Calculations on Y2ScAlO6 (space group No. 87) (external pressure of 4 GPa) with PBEsol yield a mean atomic volume of 10.8 Å3/atom.

With r2SCAN, we obtain for LuNi2Si2 (space group No. 139) a DOS within ~0.2 eV of EF of 0.577 states/eV per atom.

Calculations on MgCdZnO3 (space group No. 4) with r2SCAN yield a mean atomic volume of 13.1 Å3/atom.

With LDA, we obtain for RbVMnO6 (space group No. 74) (+1.5% (100) biaxial strain) a net magnetic moment μ of 0.11 μB per atom.

Calculations on Mn2SSe (space group No. 21) (strained +2.25% in shear between [001] and [100]) with TPSS yield a net magnetic moment μ of 0.00 μB per atom.

With rev-vdW-DF2, we obtain for Cr4OSe3Cl4 (space group No. 25) (keeping the Cr4OS3Cl4 lattice) a DOS within ~0.4 eV of EF of 0.240 states/eV per atom, a spin polarization near EF of 82.37 % and a largest single-site spin moment (m_max) of 3.051 μ_B.

With vdW-DF-cx, we obtain for KNaCr2Se4 (space group C2/m) (spins alternating (010) planes) a largest single-site spin moment (m_max) of 3.102 μ_B and an energy relative to the FM-initialized state of 57.11 meV per Cr atom.

Calculations on an atomically thin sheet of AgBiCl4 (+2% uniaxial strain along the shortest lattice vector) with HSE06@PBE yield a calculated E_gap of 3.02 eV.

Calculations on WN2 (space group Fd-3m) (+4.5% uniaxial strain along [001]) with HSE06@PBE yield a calculated E_gap of 1.48 eV.

With PBEsol, we obtain for MgSc2HfO6 (space group No. 164) a mean atomic volume of 12.0 Å3/atom.

Calculations on SnPtS4 (space group No. 10) with PBE+D3(BJ) yield a density ρ of 6.108 g/cm3, a mean nearest-neighbour (NN) spacing of 2.428 Å, a unit cell dimension a of 5.299 Å, a b-axis length of 3.628 Å, a lattice constant c of 6.251 Å and a conventional unit cell angle β of 90.77 °.

With PBE, we obtain for a sheet of GeNBr an E_vac − E_VBM of 6.45 eV.

With PBE+D3(BJ), we obtain for titanium disulfide (space group No. 164) (keeping the HfS2 lattice) a mean nearest-neighbour (NN) spacing of 2.471 Å and an average Ti-site bond length (6 nearest neighbors) of 2.471 Å.

With r2SCAN, we obtain for Sr2HfFeO6 (space group No. 225) a mean atomic volume of 12.1 Å3/atom.

Calculations on Al3B3N5P (space group Amm2) with LDA yield a mean atomic volume of 11.0 Å3/atom.

Calculations on MgZnSi2O6 (space group No. 8) with PBEsol yield a d_min(Si–first shell) of 1.602 Å and a distance from silicon to the furthest atom in its first coordination sphere of 1.702 Å.